Relaxed structures from a DFT study of these cases:
- tetrakis(tert-butoxo)hafnium adsorbed on bare amorphous HfO2
- the reaction Hf(OtBu)4 → Hf(OtBu)3* + OtBu* (Hf(OtBu)4 = tetrakis(tert-butoxo)hafnium) on bare amorphous HfO2

They can include metastable forms and reference structures, such as a clean host or a free molecule. Learned potentials proposed many of the starting structures, and made any amorphous part.

A slab (C16H42Hf29O63), relaxed in r2SCAN+rVV10 with the first 49 atoms held:
150
Lattice="11.0452 0 0 -0.3012 10.8186 0 0 0 35" pbc="T T F"
H 3.936 6.808 6
O 4.146 7.474 6.655
H 0.503 1.544 7.021
H 2.618 3.776 7.006
O 1.034 0.885 7.479
O 1.971 3.436 7.627
H 6.892 8.544 7.691
O 1.544 9.102 7.87
O 9.528 8.735 8.066
Hf 3.057 7.979 8.209
H 4.377 10.627 8.22
O 2.018 6.307 8.3
O 4.565 9.685 8.312
O 6.901 8.256 8.61
Hf -0.088 9.996 8.558
O 10.165 4.413 8.75
Hf 2.333 1.742 8.914
O 4.261 1.958 8.916
Hf 1.026 4.792 8.981
H 6.879 6.044 8.958
O 9.872 0.572 9.287
O 6.962 5.309 9.578
O 7.57 2.533 9.751
Hf 8.725 8.243 9.782
O 1.72 0.124 9.932
Hf 5.617 9.168 10.042
O 1.548 3.061 10.13
Hf 8.717 4.309 10.109
O 3.958 7.954 10.117
Hf 5.618 2.347 10.356
O 9.403 6.454 10.39
O 10.53 9.066 10.431
O 5.564 0.263 10.567
Hf 8.797 1.012 10.78
O 7.66 9.826 10.836
O 0.983 5.385 10.872
O 5.046 4.194 10.951
O 6.887 7.56 10.973
O 9.74 2.813 11.216
Hf 6.206 5.764 11.69
O 1.466 8.172 11.661
Hf 0.732 10.249 11.7
Hf -0.152 6.857 11.828
Hf 0.517 3.438 11.92
O 7.726 4.499 11.956
O 4.279 2.08 12.061
O 6.846 1.814 12.203
Hf 3.387 7.977 12.179
O 5.192 9.052 12.168
O 9.915 0.181 12.302
O 4.158 6.152 12.305
O 0.977 1.477 12.371
O 2.82 10.207 12.535
Hf 3.895 4.021 12.635
O 10.318 5.065 12.615
Hf 5.116 0.316 12.671
Hf 7.368 8.718 12.734
O 9.426 8.077 12.834
O 1.956 4.149 13.176
O 6.761 6.89 13.407
O 5.716 4.446 13.625
O 6.658 10.426 13.565
Hf 7.352 3.101 13.69
O 0.456 9.879 13.715
Hf 10.714 1.04 14.019
O 0.488 6.858 14.005
O 10.949 3.077 14.224
O 3.825 3.025 14.327
O 2.986 8.142 14.261
O 8.679 1.653 14.435
O 4.433 0.351 14.567
Hf 10.415 5.068 14.587
O 8.411 4.656 14.67
Hf 2.339 10.14 14.694
Hf 10.209 8.549 14.76
O 7.968 8.636 14.909
O 1.549 1.169 15.076
Hf 2.049 3.137 15.143
Hf 7.579 6.462 15.17
Hf 7.634 10.727 15.254
O 6.202 2.535 15.389
O 3.519 5.566 15.373
O 9.687 10.433 15.432
Hf 1.977 6.757 15.503
O 9.583 6.748 15.643
Hf 4.956 4.212 15.684
O 1.012 4.884 15.78
O 1.084 8.775 15.942
O 6.278 5.643 16.294
Hf 4.916 1.104 16.528
O 3.551 2.941 16.641
O 6.261 10.777 16.578
O 3.066 10.437 16.707
H 10.882 1.248 17.22
H 5.471 8.423 17.517
H 10.777 5.067 17.61
O 1.708 7.061 17.631
Hf 2.004 9.204 17.879
H 4.704 6.906 18.042
H 9.182 10.13 18.007
H 2.178 4.454 18.068
H 10.172 6.649 18.131
C 0.047 1.543 18.25
O 5.353 1.715 18.322
H 1.055 1.965 18.296
H 6.455 4.103 18.292
H 4.672 4.267 18.36
C 10.791 5.796 18.414
C 5.343 7.734 18.357
H 10.375 2.309 18.558
H 6.319 7.314 18.613
C 1.165 6.245 18.742
O 0.621 10.192 18.733
C 5.57 4.005 18.925
C 2.079 5.061 18.967
C 9.33 10.471 19.034
H 5.699 10.355 19.1
C 10.998 0.317 19.157
O 3.443 8.944 19.151
H 8.823 0.339 19.291
H 10.356 5.336 19.303
H 3.071 5.396 19.265
C 5.448 2.571 19.434
C 4.728 8.471 19.54
H 7.586 2.35 19.595
H 3.314 2.609 19.662
H 5.662 4.726 19.741
H 9.27 9.604 19.696
H 1.681 4.429 19.765
H 0.374 7.935 19.858
C 5.585 9.663 19.933
C 1.079 7.109 19.998
C 6.708 2.237 20.235
H 6.577 9.33 20.249
C 4.189 2.394 20.278
H 2.042 7.513 20.292
H 4.028 6.641 20.5
C 0.255 0.692 20.603
H 6.679 1.216 20.609
H 4.117 1.363 20.629
H 1.249 1.137 20.676
C 4.585 7.544 20.746
H 0.698 6.498 20.819
H 5.117 10.19 20.767
H 10.566 1.41 20.976
H 6.812 2.917 21.085
H 4.188 3.063 21.143
H 5.572 7.243 21.104
H -0.076 10.623 21.237
H 4.07 8.061 21.559

A slab (C16H42Hf29O63), relaxed in r2SCAN+rVV10 with the first 49 atoms held:
150
Lattice="11.0452 0 0 -0.3012 10.8186 0 0 0 35" pbc="T T F"
H 3.936 6.808 6
O 4.146 7.474 6.655
H 0.503 1.544 7.021
H 2.618 3.776 7.006
O 1.034 0.885 7.479
O 1.971 3.436 7.627
H 6.892 8.544 7.691
O 1.544 9.102 7.87
O 9.528 8.735 8.066
Hf 3.057 7.979 8.209
H 4.377 10.627 8.22
O 2.018 6.307 8.3
O 4.565 9.685 8.312
O 6.901 8.256 8.61
Hf -0.088 9.996 8.558
O 10.165 4.413 8.75
Hf 2.333 1.742 8.914
O 4.261 1.958 8.916
Hf 1.026 4.792 8.981
H 6.879 6.044 8.958
O 9.872 0.572 9.287
O 6.962 5.309 9.578
O 7.57 2.533 9.751
Hf 8.725 8.243 9.782
O 1.72 0.124 9.932
Hf 5.617 9.168 10.042
O 1.548 3.061 10.13
Hf 8.717 4.309 10.109
O 3.958 7.954 10.117
Hf 5.618 2.347 10.356
O 9.403 6.454 10.39
O 10.53 9.066 10.431
O 5.564 0.263 10.567
Hf 8.797 1.012 10.78
O 7.66 9.826 10.836
O 0.983 5.385 10.872
O 5.046 4.194 10.951
O 6.887 7.56 10.973
O 9.74 2.813 11.216
Hf 6.206 5.764 11.69
O 1.466 8.172 11.661
Hf 0.732 10.249 11.7
Hf -0.152 6.857 11.828
Hf 0.517 3.438 11.92
O 7.726 4.499 11.956
O 4.279 2.08 12.061
O 6.846 1.814 12.203
Hf 3.387 7.977 12.179
O 5.192 9.052 12.168
O 9.887 0.166 12.315
O 0.929 1.47 12.323
O 4.175 6.147 12.28
Hf 5.093 0.282 12.643
O 10.33 5.045 12.627
O 2.81 10.248 12.562
Hf 7.393 8.713 12.726
Hf 3.946 3.98 12.758
O 9.415 8.076 12.824
O 1.999 3.997 13.18
O 6.771 6.885 13.415
O 6.688 10.436 13.544
Hf 7.443 3.151 13.62
O 5.767 4.418 13.64
O 0.477 9.9 13.706
O 0.478 6.877 13.926
Hf 10.742 1.057 13.991
O 3.099 8.197 14.22
O -0.059 3.11 14.274
O 8.705 1.675 14.421
O 3.862 2.806 14.519
O 4.537 0.091 14.629
O 8.42 4.723 14.65
Hf 10.459 5.138 14.611
O 3.514 5.336 14.836
Hf 10.304 8.527 14.776
Hf 2.26 10.134 14.807
O 1.572 1.187 14.947
O 7.968 8.635 14.926
Hf 1.981 3.201 15.198
Hf 7.607 6.514 15.18
Hf 7.716 10.717 15.201
O 6.3 2.69 15.407
Hf 2.181 6.821 15.422
O 9.734 10.442 15.411
Hf 4.983 4.353 15.665
O 1.092 5.04 15.747
O 9.603 6.765 15.681
O 1.069 8.656 15.829
Hf 5.076 1.241 16.168
H 9.73 3.181 16.287
O 6.242 5.764 16.336
O 6.693 0.187 16.571
O 3.176 0.274 16.784
O 3.75 3.128 16.895
H 10.343 4.678 17.114
O 3.057 6.935 17.132
C 9.974 3.659 17.237
H 10.199 0.962 17.3
O 1.2 2.674 17.329
H 7.349 2.329 17.82
H 9.042 3.729 17.795
C -0.069 2.834 18.032
Hf 2.834 1.647 18.122
H 5.253 7.923 18.073
H 4.028 9.202 18.181
C 10.398 1.443 18.259
H 6.346 3.714 18.308
O 4.896 1.398 18.383
C 3.274 7.196 18.496
C 4.364 8.258 18.613
H 1.648 8.604 18.623
C 6.851 2.81 18.662
H 4.684 5.58 18.717
H 0.055 0.814 18.805
H 9.469 1.491 18.83
H 1.178 6.925 18.921
H 7.083 0.104 19.036
H 2.991 5.111 18.979
H 0.609 4.569 19.11
C 1.956 7.671 19.101
C 3.732 5.895 19.153
C 5.876 1.859 19.337
C 0.215 3.575 19.334
H 7.609 3.127 19.382
H 4.637 8.428 19.658
C 6.605 0.629 19.864
O 2.25 1.048 19.875
H 0.937 3.036 19.947
H 10.343 3.693 19.917
H 4.619 3.466 20.051
H 3.871 6.022 20.23
H 2.044 7.826 20.178
H 0.434 9.756 20.334
H 5.596 10.767 20.337
C 5.155 2.602 20.454
H 7.363 0.914 20.598
H 3.04 9.7 20.748
H 10.882 0.357 20.899
H 4.446 1.949 20.954
C 0.382 10.521 21.109
C 1.984 0.503 21.165
H 5.87 2.971 21.192
C 2.839 10.403 21.554
H 4.049 0.152 21.749
H 0.968 2.251 21.958
H 0.203 10.032 22.068
C 1.841 1.636 22.18
H 2.725 2.275 22.182
H 2.593 9.841 22.458
H 1.716 1.223 23.184
